Simulation summary

monoclinic Ba2CoGe [#8]
functional: HSE06 hybrid DFT
density of states N(E) averaged over approximately E_F ± 0.4 eV: 0.419 states/eV per atom
near-E_F spin polarization: 6.19 %

cubic Mg3Er [#225]
functional: r2SCAN meta-GGA
density of states N(E) averaged over approximately E_F ± 0.2 eV: 1.462 states/eV per atom
average Fermi velocity: 2.029 10⁵ m/s
near-E_F spin polarization: -74.62 %
max. atomic spin moment m_s: 2.800 μ_B